{"formula": "Cu1 F12 O4 P2 S2", "sg": "Fdd2", "xc": "r2SCAN meta-GGA", "magnetisation μ0M [T]": 0.041}
{"formula": "CrTiTaO6", "sg": "P-31c", "xc": "r2SCAN+U", "formation energy per atom [eV per atom]": -2.91}